Computed values

an O vacancy near the interface of Al2O3 on In-terminated InP(001), 1.1 Å into the amorphous Al2O3 from interface 1, the upper cation-terminated (001) face of InP against Al2O3, total charge +1, reaction: H in the O vacancy → the vacancy + H on a nearby anion | r2SCAN + harmonic transition-state theory (remark: one path at one site in one model; only H's modes are counted, with one too many at the saddle; no tunnelling; not checked against measurements) | factor by which the forward reaction is faster with hydrogen than with deuterium at 125 °C: 0.3 | factor by which the forward reaction is faster with hydrogen than with deuterium at 400 °C: 0.6
the gas-phase reaction Sc(OAc)3 → Sc(OAc)2 + OAc | a collision-limit estimate on CCSD(T)//PBE0-D3(BJ) (remark: not checked against measurements; the program warned about an electronic state) | common logarithm of an upper bound on the high-pressure-limit rate constant in s⁻¹ at 200 °C: -44.8 | common logarithm of an upper bound on the high-pressure-limit rate constant in s⁻¹ at 300 °C: -33.5 | common logarithm of an upper bound on the high-pressure-limit rate constant in s⁻¹ at 400 °C: -25.6
β-Si3N4(0001) with 6.0 F and 6.0 NH per nm², ligand transfer F* + SiCl2(CH3)2 → Cl* + SiFCl(CH3)2, which hands Cl to a top Si atom (originally bonded to 3 N and 1 F), 1.50 nm² cell | ωB97M-V//r2SCAN+rVV10 with a CCSD(T) cluster correction (remark: r2SCAN+rVV10 missed its lab check on barriers) | reaction barrier with respect to the adsorbed reactant: 2.33 eV | apparent activation barrier relative to the separated reactants: 1.88 eV | activation energy of the reverse reaction, measured from the adsorbed products: 2.27 eV | overall activation energy with desorption included, taken as the largest climb from any state to a later one: 2.33 eV
TiN (space group Fm-3m), ordered alloy with Ta on 1 of 8 Ti sites, neutral Ti7TaN8 cell of symmetry Fm-3m | r²SCAN | mean lattice parameter ⟨a⟩ (host-cell basis): 4.256 Å
Si₃H₈(a) → SiH₃SiH₂(a) + SiH₃(a), Ti₅Si₃(0001), Si/Ti termination | harmonic transition-state theory on r2SCAN+rVV10//rev-vdW-DF2 (remark: the same calculation in rev-vdW-DF2 missed its lab check on barriers; run without spin, with rev-vdW-DF2's change with spin added; the program warned about an electronic state; it probably has a faster way to split; no saddle, as the path falls straight to the products) | log10 of the forward rate constant in s⁻¹ at 200 °C: 12.0 | log10 of the forward rate constant in s⁻¹ at 300 °C: 11.9 | log10 of the forward rate constant in s⁻¹ at 400 °C: 11.9 | lg(k_rev/s⁻¹) at 300 °C, site-normalised, unit coverages: -6.1 | log10 of the reaction probability per gas-surface collision at 300 °C: 0.0
isolated Ag adatom on Cu(100) under 3% biaxial tensile strain | GGA-PBEsol (remark: the same calculation in r2SCAN+rVV10 missed its lab check on metal adatoms) | adsorption energy referenced to the isolated gas-phase atom (negative if bound): -2.809 eV
alpha-GaN, Si_N defect, charge-neutral, 1 unpaired spin | r²SCAN | on-site spring constant k_min of silicon in the most compliant direction: 14.3 eV/Å² | intermediate principal on-site spring constant k_mid of silicon: 18.3 eV/Å² | on-site force constant of Si along the stiffest direction: 22.0 eV/Å²
metathesis reaction CoCl₂ + SiH₂Cl₂ → CoHCl + SiHCl₃ in the gas phase | CCSD(T)//ωB97X-D3(BJ) (remark: not checked against measurements; the saddle lies below the separated products; its basis overbinds saddles with such heavy atoms, so the barrier is probably too low) | transition-state enthalpy relative to the free reactants at 298 K for the quartet pathway: 47.8 kJ/mol